Calculated properties

Within r2SCAN+rVV10, a randomly mixed alloy of MoTe0.121Se1.879 in R3m is found to have a ΔHf of -0.72 eV atom⁻¹.
A randomly mixed alloy of SrZr0.125Hf0.875O3 in I4/mcm was studied in DFT-r2SCAN (remark: The cell didn't keep the structure that is given, since the atoms of one kind of site moved 0.35 Å together, so its values are those of a distorted form), where its ΔHf equals -3.64 eV atom⁻¹.
A randomly mixed alloy of Ag0.25Cu0.75AlS2 in I-42d was studied in DFT-r2SCAN, where its ΔHf equals -0.95 eV atom⁻¹.
Within r2SCAN+U, a randomly mixed alloy of Cu0.083Ni0.917Nb2O6 in Pbcn is found to have a ΔHf of -2.64 eV atom⁻¹.
Within DFT-r2SCAN, a random alloy of MgSi0.75Ge0.25P2 in I-42d is found to have a ΔHf of -0.49 eV atom⁻¹.
Within DFT-r2SCAN, SrBi6O20P4 in P-1 is found to have a ΔHf of -2.10 eV atom⁻¹.
Within r2SCAN+rVV10, a randomly mixed alloy of BP0.25N0.75 in P2_1/m (remark: The cell didn't keep the structure that is given, since its atoms moved up to 1.9 Å from their sites and it was strained by 19%, so its values are those of a distorted form) is found to have a ΔHf of -0.88 eV atom⁻¹.
Within r2SCAN+rVV10, InCdI3 in C2/m is found to have a ΔHf of -0.58 eV atom⁻¹.